Simulation summary

GaN [P6$_3$mc, hexagonal], wurtzite phase, tensile loading along [0001] at a fixed pressure of −2 GPa, remaining stresses relaxed, stress and strain measured from the hydrostatically loaded crystal; r2SCAN meta-GGA; shortest Ga-N distance (among the unstrained crystal's neighbours, at the highest stress) 1.96 Å; longest Ga-N distance (among the unstrained crystal's neighbours, at the highest stress) 2.24 Å